Measurements on TiSi2 (Cmcm) find a band gap of 0 eV (C49, metallic, no gap). We ran WC on C49-titanium disilicide and found that its calculated bandgap energy is 0.00 eV.
We ran PET-OMAD-S (machine-learned potential) on A15 V3Ge in No. 223 (-1.5% uniaxial strain parallel to [001]) and found that its lowest Γ-point phonon frequency excluding acoustic modes (imaginary reported as negative) is 136.8 cm-1.
When orthorhombic Ag4Zn2InGa in No. 65 is calculated with hybrid DFT (HSE06), the E_f is -0.01 eV/atom.
We ran DFT-LDA on Zn2SSe in P-4m2 (remark: without LO-TO splitting) and found that its highest-frequency Γ mode without LO–TO splitting is 328 cm-1.
We ran DFT (r2SCAN) on Pd4Cu3 in R3 and found that its E_f is -0.09 eV/atom.
We ran DFT (PBEsol) on orthorhombic Nb4PdAg in No. 65 (remark: without LO-TO splitting) and found that its highest-frequency Γ mode without LO–TO splitting is 249 cm-1.
We ran DFT-LDA on orthorhombic Fe2Co in No. 65 and found that its E_f is 0.03 eV/atom.
We ran SevenNet-0 (machine-learned potential) on AgInGa4TeS3Se4 in Cm and found that its transverse elastic wave velocity in the polycrystal is 1.675 km s⁻¹ and its Debye characteristic temperature from elastic data is 188.2 K.
When cubic MoZn3 in No. 221 is calculated with DFT (PBEsol), the mean atomic volume is 13.8 Å3/atom.
When rhombohedral LaScCS in No. 160 (at the lattice parameters of YScCS) is calculated with DFT (PBEsol), the density of states within about 0.2 eV of the Fermi energy is 0.302 states/eV per atom and the average band velocity magnitude at EF is 1.738 10⁵ m/s.
We ran TM on trigonal Ta2TiSi3C6 in No. 156 (under +3.6% shear between [0001] and [11-20]) and found that its density of states within about 0.4 eV of the Fermi energy is 0.306 states/eV per atom, its E_strain is 1.990 meV/atom and its tangential stress is 1.406 GPa.
When orthorhombic Ca4TiSiO8 in No. 65 is calculated with MACE-MPA-0 (machine-learned potential), the mean atomic volume is 11.7 Å3/atom.